Calculated properties

formula  system  theory  remark  result
reaction Mo(PhEt)2* → Mo(cyclo[C(CHCH3)CHCHCHCHCH])(PhEt)* + H* on Mo(110) precovered with 9.1 NH per nm²  1.75 nm² cell, PhEt: ethylbenzene  harmonic transition-state theory on rev-vdW-DF2  this method missed its lab check on clean surfaces' barriers; the layer rearranges into a higher form than its reference, and a lower one may exist; any barrier to entering the layer is left out; may be too fast, as any rise to the separated fragments isn't counted  log10(s_r) at 300 °C, with s_r the reactive sticking coefficient without blocking by the layer -1.0
α-cristobalite SiO₂(101) surface with 4.9 single silanol groups per nm²  band of the O-H stretch of OH bonded to Hf (the 3rd highest in wavenumber of 3 such; one mode per cell) at the reacting site before the step Hf-O-H* + SiCl4 → Hf-O-SiCl3* + HCl (earlier: HfCl4 binds at O-H and loses Cl as HCl, then H2O replaces the grafted group's Cl with OH, releasing HCl (three times)), lateral cell size 1.6 nm²  PBEsol  -  bond length averaged over the stretching bonds 0.973 Å
the gas-phase dissociation AlH(NH3)⁺ → Al(NH3) + H⁺  -  ωB97M-V//ωB97X-D3(BJ)  not checked against measurements; a structure keeps a stray imaginary mode  ΔE of dissociation at 0 K 10.00 eV
the reaction SiIN(CH3)2* → SiN(CH3)2* + I* on Si-terminated TiSi(210) (axes b < c < a)  -  optB88-vdW//rev-vdW-DF2  the same calculation in rev-vdW-DF2 missed its lab check; the top lies below the separated reactants or products  activation energy (E_a) relative to the adsorbed reactant state 0.00 eV
clean Cu(111)  reaction Hf(NMe2)4 → C8H23HfN4* + H* (by C-H scission; Hf(NMe2)4 = tetrakis(dimethylamido)hafnium) at a full inhibitor layer of acetylacetone (enol) (bound by Hacac → C5H7O2* + ½ H2; 2.7 per nm²), less one molecule per cell,, lateral cell area: 1.48 nm²  r²SCAN+rVV10  not checked against measurements; no path to this product was searched; the inhibitors move aside, over an unknown barrier  final-state energy with products adsorbed, relative to reactants at infinite separation -0.77 eV
wurtzite Al0.75Sc0.25N with Y on 16.7% of the cation sites  (0001) film at +1% biaxial strain, one quasi-random Al28Sc12Y8N48 cell  HSE06 on r²SCAN+rVV10 geometries  this method missed its lab check  calculated bandgap energy (counting any defect levels) 4.1 eV
free-standing graphene with a six-atom hole (one ring)  66-atom periodic supercell  r²SCAN+rVV10  -  work function 4.36 eV
AlMe3 adsorbed on amorphous HfO2 with 6.7 F per nm²  molecularly adsorbed at 0.84 per nm²  r²SCAN+rVV10  not checked against measurements; one small patch, and a learned potential made the glass; the surface is metastable, as it has a lower form  adsorption energy referenced to half a gas-phase Al2Me6 dimer -1.18 eV